DFT results

GeSnS2Se2, sheet, -1.2% uniaxial strain along a shortest lattice vector
functional: GLLB-SC
electron effective mass m*: 0.40 m0

tetragonal Ruddlesden-Popper Sr3Hf2O7, at 3 GPa
functional: GGA-PBEsol
electron effective mass m*: 0.48 m0

ordered Ge0.5Si0.5P (space group P3m1, #156), at 0.5 GPa
functional: DFT-LDA
remark: doubtful
electron effective mass m*: 0.33 m0

Li2BiNbO6 (space group R3, #146), -2% biaxial strain in the (10-10) plane
functional: GGA-PBE
remark: doubtful
electron effective mass m*: 0.77 m0

Ga6PAs5 (space group Cm, #8), -1.5% biaxial strain in the (001) plane
functional: GGA-PBE
electron effective mass m*: 0.03 m0

SnPbSSe, two-dimensional crystal, +0.75% biaxial strain in its plane
functional: DFT-LDA
electron effective mass m*: 0.13 m0

Ba3HfSn2O9 (space group P4/mmm, #123)
functional: GGA-PBE
electron effective mass m*: 0.23 m0

4H-zinc monosulfide, -1.5% biaxial strain in the (0001) plane
functional: GGA-PBE
electron effective mass m*: 0.17 m0
measured: unstrained ZnS (phase not stated): electron mass 0.28 m_e (300 K)

Sn2S3O12 (space group R-3)
functional: GLLB-SC
electron effective mass m*: 2.22 m0

lithium hexafluorostannate (Li2SnF6) (space group P-31m, #162), +1% uniaxial strain along [11-20], other dimensions held
functional: GGA-PBEsol
electron effective mass m*: 0.79 m0

BiSbSe3 (space group Pmc2_1, #26)
functional: SCAN
remark: doubtful
electron effective mass m*: 0.25 m0

CdSeMoO6, two-dimensional crystal
functional: r²SCAN
electron effective mass m*: 2.15 m0

Cd7SeSTe5 (space group Cm, #8), on the lattice of Hg7SeSTe5
functional: DFT-LDA
electron effective mass m*: 0.05 m0

elemental sulfur (S) (space group P3_121, #152)
functional: SCAN
electron effective mass m*: 1.65 m0

Cd3SeTe2 (space group Imm2, #44), +2.25% biaxial strain in the (001) plane, other dimensions held
functional: GGA-PBE
electron effective mass m*: 0.04 m0

In2Ga4P3As3 (space group P3m1, #156)
functional: LAK
electron effective mass m*: 0.20 m0